At the HSE06 level, Rb4TeSe in P4/mmm shows an energy of formation of -1.13 eV per atom.
According to PBEsol, FeV in P21/m (remark: not the ground state; doubtful: the cells may differ in a second way, such as a distortion that only some of them made, so their differences needn't come from the stated change) has a lowest optical phonon at the zone centre (negative if imaginary) of 147.7 cm⁻¹.
At the r2SCAN level, LuYO3 in R32 shows a mean electron mass of 0.47 electron masses.
At the r²SCAN+rVV10 level, SnSSe in P21/m shows an energy of formation of -0.52 eV per atom.
At the revTPSS level, L10 IrV in P4/mmm shows a density of states within about 0.2 eV of the Fermi level of 1.039 states/eV per atom and a mean Fermi velocity of 4.628 10⁵ m/s.
At the r²SCAN+D3(BJ) level, RbInC2O6 in R-3 shows an energy of formation of -1.77 eV per atom.
According to LDA, ordered GaP0.8As0.2 in I-4m2 has a hole mass (harmonic mean over directions) of 0.169 m_e.
At the HSE06 level, Ti2TaSiC4 in P3m1 (at a pressure of 4.5 GPa) shows a calculated band gap of 0.00 eV.
At the PET-OMAD-S (machine-learned potential) level, Mg3YAu4 in P4/mmm shows a lowest optical phonon at the zone centre (negative if imaginary) of 30.67 cm⁻¹.
According to HSE06, Sn2Au2CaSr in P-3m1 (remark: without LO-TO splitting) has a top optical phonon of 206 cm⁻¹.
According to LDA, MgGeSe2 in P-3m1 has a calculated band gap of 0.74 eV.
At the rev-vdW-DF2 level, Au3W in P63/mmc (remark: doubtful: it includes the strain energy of another functional's geometry) shows an energy of formation of 0.50 eV per atom.